crystal & space group & functional & remark & ΔH$_f$ [eV/atom] & experimental value \\
\hline
anticotunnite Mg$_2$Si & - & LDA & doubtful: it includes the strain energy of another functional's geometry & -0.13 & Mg2Si (cubic, Fm-3m): formation enthalpy -63.59 kJ/mol \\
LiVTiSe$_4$ & Cm & MS-PBEl & doubtful: it includes the strain energy of another functional's geometry & -1.05 & - \\
Cs$_2$NiPdC$_4$N$_4$Br$_2$ & I4/mmm & GGA-PBEsol & - & -0.29 & - \\
MgNiIn & Pnma & HSE & doubtful: it includes the strain energy of another functional's geometry & -0.21 & - \\
WMnFeAl & F-43m & LDA & doubtful: it includes the strain energy of another functional's geometry & -0.33 & - \\
MgSnSi$_2$O$_6$ & R3 & r2SCAN+D3(BJ) & - & -2.57 & - \\
Hg$_4$Zn$_3$Cd$_3$S$_6$Te$_4$ & Cm & r2SCAN+SOC & doubtful: it includes the strain energy of another functional's geometry & -0.49 & - \\
BaIrGe & P4/nmm & r2SCAN+SOC & doubtful: it includes the strain energy of another functional's geometry & -0.66 & - \\
ZrTa$_7$Co$_2$Ni$_2$ & Cmm2 & SOGGA11 & doubtful: it includes the strain energy of another functional's geometry & -0.22 & - \\
OsBiSe & P2$_1$/c & GGA-PBEsol & doubtful: it includes the strain energy of another functional's geometry & 0.09 & - \\
RbTlI2 & R3m & HSE & - & -1.24 & - \\
CoRuPt2Ni6Al6 & Imm2 & rSCAN & doubtful: it includes the strain energy of another functional's geometry & -0.53 & - \\
Co3Cu & P-6m2 & optB86b-vdW & doubtful: it includes the strain energy of another functional's geometry & 0.07 & - \\
BaLa2Se3 & P-3m1 & HSE & doubtful: it includes the strain energy of another functional's geometry & -2.22 & - \\
CoNbGe$_2$ & P4/nmm & LDA & doubtful: it includes the strain energy of another functional's geometry & -0.40 & - \\
Ru$_4$Ag$_2$Cu$_5$Ni & Cm & PET-OMat-S (machine-learned potential) & - & 0.44 & - \\